r2SCAN predicts that an O vacancy with 2 neighboring O replaced by 2 N, near the a-HfO2/a-In3GaZn2O8 interface (in the amorphous HfO2, 0.1 Å away from interface 1) (remark: one site in one model; shallow levels aren't counted; involves a charge at which two N have bonded as N2 or its anion; the defect moves or rebonds away from this site; includes a wider rearrangement of the stack) has a thermodynamically stable charge state with EF at the valence band maximum of amorphous In3GaZn2O8 of 5 e.

PBEsol on r²SCAN geometries gives Ga migration by the vacancy mechanism in RhSi in Pnma (on Si's site, paired with a vacancy of Si, axes b < a < c) (remark: not checked against measurements; activation energies built on it missed their lab check) an energy barrier for migration parallel to [010] of 0.91 eV, an upper limit on the migration energy for diffusion in all three dimensions of 1.99 eV and a highest transition-state energy among the impurity hops, referenced to the ground-state impurity–vacancy complex of 0.86 eV.